Simulation summary

HISS run on C_Si defect near the polar-face SiO2/4H-SiC interface, distance from interface 2 3.8 Å, within 4H-SiC, (000-1) C-face in contact with SiO2 (remark: one site in one model; shallow levels aren't counted) finished: stable charge across the gap of 4H-SiC = 0.00 e
TASK run on C_Si near the 4H-SiC(0001)/Al2O3 interface, z = 3.4 Å on the 4H-SiC side of interface 1 (Si-face (0001) 4H-SiC against Al2O3), bonded to 4 C atoms (remark: one site in one model; shallow levels aren't counted) finished: stable charge across the gap of 4H-SiC = 0.00 e